| Crystal | Space group | System | Method | Remark | Result |
|---|---|---|---|---|---|
| intermetallic Mg5In2 | C2/m | - | DFT-LDA | - | density of states N(E) averaged over approximately E_F ± 0.4 eV 0.374 states/eV per atom |
| HfNbC2 | P4/mmm | Zr substituting for Hf, 1 in 8 | r2SCAN meta-GGA | - | density of states N(E) averaged over approximately E_F ± 0.4 eV 0.261 states/eV per atom |
| TiNb2CN2 | Imm2 | - | TPSS | - | density of states N(E) averaged over approximately E_F ± 0.4 eV 0.362 states/eV per atom |
| InGaNAs | P3m1 | neutral As vacancy, 36-atom cell | DFT-LDA | - | density of states N(E) averaged over approximately E_F ± 0.4 eV 0.097 states/eV per atom |
| hafnium titanium nitride (Hf4Ti3N7) | R-3m | - | r2SCAN meta-GGA | - | density of states N(E) averaged over approximately E_F ± 0.4 eV 0.346 states/eV per atom |
| α-Rh2As | - | point defect Sb_{As}, 1 in 8 | r2SCAN meta-GGA | - | density of states N(E) averaged over approximately E_F ± 0.4 eV 0.378 states/eV per atom |
| intermetallic TiGaAl | I4_1md | - | DFT (PBEsol) | - | density of states N(E) averaged over approximately E_F ± 0.4 eV 0.425 states/eV per atom |
| In2NAs | R3m | point defect Cd_{In} (3-fold site), under -2% of biaxial strain in the (0001) plane (on the ordered crystal's own axes), 7.14% Cd | DFT (PBE) | - | density of states N(E) averaged over approximately E_F ± 0.4 eV 0.191 states/eV per atom |
| Ca2Y2CAs2 | P-6m2 | neutral Ca-on-Y antisite (3-fold site), 28-atom cell | DFT (PBEsol) | doubtful | density of states N(E) averaged over approximately E_F ± 0.4 eV 0.221 states/eV per atom |
| GeSi4C4Sn | Cm | point defect P_{Si} (site 1 of 4), 1 in 12 | optB86b-vdW | doubtful | density of states N(E) averaged over approximately E_F ± 0.4 eV 0.135 states/eV per atom |
| zirconium aluminum nitride (Zr3AlN) | Cmcm | point defect Al_{Zr} (q = 0) (15-fold site), 30-atom cell | r2SCAN meta-GGA | - | density of states N(E) averaged over approximately E_F ± 0.4 eV 0.532 states/eV per atom |
| NbWSe3Te | P3m1 | point defect Bi_{Nb}, 1 in 4 | PBE+D3(BJ) | - | density of states N(E) averaged over approximately E_F ± 0.4 eV 0.416 states/eV per atom |
| intermetallic La3Sn4 | P2_1/m | - | DFT-LDA | - | density of states N(E) averaged over approximately E_F ± 0.4 eV 0.533 states/eV per atom |
| Si3C | P3m1 | - | DFT (PBEsol) | - | density of states N(E) averaged over approximately E_F ± 0.4 eV 0.239 states/eV per atom |
| B1 ZrN | - | point defect C_{N}, 6.25% C | r2SCAN meta-GGA | - | density of states N(E) averaged over approximately E_F ± 0.4 eV 0.309 states/eV per atom |
| intermetallic W2Ta | P-3m1 | point defect Re_{Ta}, 1 in 9 | DFT (PBE) | doubtful | density of states N(E) averaged over approximately E_F ± 0.4 eV 0.437 states/eV per atom |
| tungsten molybdenum telluride (WMoTe4) | - | point defect As_{Te} (site 4 of 4) in a sheet, 12.5% As | WC | - | density of states N(E) averaged over approximately E_F ± 0.4 eV 0.346 states/eV per atom |
| NbWS4 | - | neutral S vacancy (next to 1 Nb and 2 W) in a sheet, 36-atom cell | DFT (PBEsol) | - | density of states N(E) averaged over approximately E_F ± 0.4 eV 0.379 states/eV per atom |
| orthorhombic PtSi | Pnma | point defect Ga_{Si}, 6.25% Ga | optB88-vdW | - | density of states N(E) averaged over approximately E_F ± 0.4 eV 0.225 states/eV per atom |
| cobalt nickel silicide (CoNiSi4) | P4/mmm | point defect Co_{Ni} (q = 0), 24-atom cell | DFT (PBE) | - | density of states N(E) averaged over approximately E_F ± 0.4 eV 0.235 states/eV per atom |
| rhenium nitride (Re3N) | Amm2 | point defect W_{Re} (12-fold site), under +3% of biaxial strain in the (11-20) plane, 1 in 24 | DFT-LDA | - | density of states N(E) averaged over approximately E_F ± 0.4 eV 0.481 states/eV per atom |
| WVS3Se | P3m1 | - | r²SCAN+rVV10 | - | density of states N(E) averaged over approximately E_F ± 0.4 eV 0.208 states/eV per atom; spin polarization near the Fermi level -38.87 %; largest on-site spin moment 0.838 μB |
| Bi3Se4 | R-3m | S substituting for Se (6-fold site), 25% S | DFT-LDA | doubtful | density of states N(E) averaged over approximately E_F ± 0.4 eV 0.333 states/eV per atom |
| CaPb | P4/mmm | - | SCAN | - | density of states N(E) averaged over approximately E_F ± 0.4 eV 0.462 states/eV per atom |
| intermetallic NaSn5 | P-42_1m | point defect Cd_{Sn} (5-fold site), 5% Cd | DFT (PBEsol) | doubtful | density of states N(E) averaged over approximately E_F ± 0.4 eV 0.276 states/eV per atom |
| intermetallic Na3AgIn2 | Fd-3m | - | AM05 | - | density of states N(E) averaged over approximately E_F ± 0.4 eV 0.349 states/eV per atom |
| Hf3Zr2C2N3 | Cm | point defect V_{Hf} (q = 0) (site 1 of 3), 30-atom cell | DFT (PBE) | - | density of states N(E) averaged over approximately E_F ± 0.4 eV 0.205 states/eV per atom |
| fluorite-type CoSi2 | Fm-3m | point defect Pd_{Co}, 1 in 8 | DFT (PBE) | - | density of states N(E) averaged over approximately E_F ± 0.4 eV 0.321 states/eV per atom |
| CuZnS2 | P-4m2 | neutral Zn vacancy, 32-atom cell | DFT-LDA | - | density of states N(E) averaged over approximately E_F ± 0.4 eV 0.634 states/eV per atom |
| VCr2S2Te4 | - | two-dimensional (2D) nanosheet | DFT (PBEsol) | - | density of states N(E) averaged over approximately E_F ± 0.4 eV 0.568 states/eV per atom; spin polarization near the Fermi level 21.98 %; largest on-site spin moment 1.068 μB |
| tantalum tungsten molybdenum phosphide (TaWMoP3) | P3m1 | - | SCAN | - | density of states N(E) averaged over approximately E_F ± 0.4 eV 0.383 states/eV per atom |
| copper thallium selenide (Cu2TlSe2) | I4/mmm | point defect S_{Se}, 10% S | DFT (PBE) | - | density of states N(E) averaged over approximately E_F ± 0.4 eV 0.524 states/eV per atom |